First-principles data

We ran RPBE//r2SCAN+rVV10 on the etch reaction HfF4(s) + 2 THF(g) → HfF4(THF)2(g) of crystalline HfF4 [C2/c] (remark: only r2SCAN+rVV10 has a lab check's verdict) and found that its overall reaction energy per atom removed is -0.34 eV.
We ran RPBE//r2SCAN+rVV10 on the reaction Hf* + 4 F* + H(Me2amd)(g) → Hf vacancy + HfF3(Me2amd)(g) + HF(g) (Me2amd = N,N'-dimethylacetamidinate) at a top Hf atom (originally bonded to 6 F) on HfF4(-111) (1.78 nm² cell) (remark: r2SCAN+rVV10 missed its lab check on which materials etch) and found that its overall reaction energy per atom removed is 1.62 eV.
We ran r2SCAN+rVV10 on the reaction Sr* + 2 F* + 2 HI(g) → Sr vacancy + SrI2(g) + 2 HF(g) at a top Sr atom (originally bonded to 7 F) on SrF2(111) (1.29 nm² cell) (remark: this method missed its lab check on which materials etch) and found that its overall reaction energy per atom removed is 6.00 eV.
When the reaction Zr* + 4 F* + Ga(NMe2)3(g) → Zr vacancy + ZrF3(NMe2)(g) + GaF(NMe2)2(g) at a top Zr atom (originally bonded to 6 F) on amorphous ZrF4 model (1.39 nm² supercell) is calculated with ωB97M-V//r2SCAN+rVV10 (remark: r2SCAN+rVV10 missed its lab check on which materials etch; one site of one small amorphous model), the overall reaction energy per atom removed is 3.42 eV.
When the reaction Al* + 3 F* + Hacnac(g) → Al vacancy + AlF2(acnac)(g) + HF(g) (acnac = 4-iminopent-2-en-2-olate) at a top Al atom (originally bonded to 6 F) on alpha-AlF3 (01-12), 6-fold coordinated site (1.92 nm² supercell) is calculated with r2SCAN+rVV10 (remark: this method missed its lab check on which materials etch), the overall reaction energy per atom removed is 4.68 eV.
When the reaction Sn* + 4 F* + en(g) → Sn vacancy + SnF4(en)(g) (en = ethylenediamine) at a top Sn atom (originally bonded to 6 F) on (001)-oriented SnF4 surface (1.65 nm² supercell) is calculated with rev-vdW-DF2//r2SCAN+rVV10 (remark: not checked against measurements), the overall reaction energy per atom removed is 1.10 eV.
When the etch reaction ZnCl2(s) + 2 H(Me2amd)(g) → Zn(Me2amd)2(g) + 2 HCl(g) (Me2amd = N,N'-dimethylacetamidinate) of crystalline ZnCl2 [Pna21] is calculated with ωB97M-V//r2SCAN+rVV10 (remark: only r2SCAN+rVV10 has a lab check's verdict), the overall reaction energy per atom removed is 2.89 eV.
We ran rev-vdW-DF2//r2SCAN+rVV10 on the etch reaction PdCl2(s) + en(g) → PdCl2(en)(g) (en = ethylenediamine) of crystalline PdCl2 [Pnnm] (remark: only r2SCAN+rVV10 has a lab check's verdict) and found that its overall reaction energy per atom removed is -0.30 eV.
When the etch reaction MgO(s) + 2 HCl(g) + CH3CN(g) → MgCl2(CH3CN)(g) + H2O(g) of crystalline MgO [Fm-3m] is calculated with HSE06-D3(BJ)//r2SCAN+rVV10 (remark: only r2SCAN+rVV10 has a lab check's verdict), the overall reaction energy per atom removed is 0.54 eV.
We ran ωB97M-V//r2SCAN+rVV10 on the reaction Zr* + 4 F* + 3 H2(g) → Zr vacancy + ZrH3F(g) + 3 HF(g) at a top Zr atom (originally bonded to 6 F; already out on the surface, 6.4 Å from its lattice site) on F-terminated m-ZrO2(-111) (18.0 F nm⁻²) (rebuilt surface structure, A_cell = 1.33 nm²) (remark: r2SCAN+rVV10 missed its lab check on which materials etch; the surface has many rebuilt forms, and lower ones may exist; the surface is metastable, as it has a lower form) and found that its overall reaction energy per atom removed is 9.25 eV.
We ran HSE06-D3(BJ)//r2SCAN+rVV10 on the reaction Mn* + 2 Cl* + iPrOH(g) → Mn vacancy + MnCl(OiPr)(g) + HCl(g) at a top Mn atom (originally bonded to 5 Cl) on (10-14)-oriented MnCl2 surface (1.58 nm² supercell) (remark: r2SCAN+rVV10 missed its lab check on which materials etch) and found that its overall reaction energy per atom removed is 3.89 eV.
We ran rev-vdW-DF2//r2SCAN+rVV10 on the reaction Hf* + 4 F* + 3 Zn(C2H5)2(g) → Hf vacancy + HfF(C2H5)3(g) + 3 ZnF(C2H5)(g) at a top Hf atom (originally bonded to 6 F) on amorphous HfOF2 model (1.39 nm² supercell) (remark: r2SCAN+rVV10 missed its lab check on which materials etch; one site of one small amorphous model) and found that its overall reaction energy per atom removed is 5.74 eV.